With HSE06 on r2SCAN geometries, we obtain for an In atom (neighbours O at 2.10, 2.10, 2.12, 2.22 and 2.33 Å; nearest metal Zn at 2.95 Å; 2.51 Å from the defect) at an O vacancy (charge +1; the missing O was bonded to 1 In and 3 Ga; nearest metals Ga at 2.0 Å, Ga at 2.3 Å, Ga at 2.4 Å, In at 2.5 Å and Ga at 3.7 Å) in InGaZnO4 with an amorphous structure (remark: a learned potential made the glass; it may ionize in a larger cell; this form is never the stable one in HSE06) an atomic s spin population ρs in the PAW sphere of 0.004 electrons, a np↑ − np↓ within the atomic PAW sphere of 0.002 electrons and a d spin density integrated over the atom's PAW sphere of 0.001 electrons.